Ru4V3Si (R-3m, No. 166) by DFT-r2SCAN → net magnetic moment μ 0.21 μB/atom
Sc2GeO2 (I4/mmm) by DFT-r2SCAN → net magnetic moment μ 0.00 μB/atom
ZnCl2 (I-42d) by DFT-r2SCAN → net magnetic moment μ 0.00 μB/atom
tau4-Al3FeSi2 (Pbcn, No. 60) by DFT-PBEsol → net magnetic moment μ 0.00 μB/atom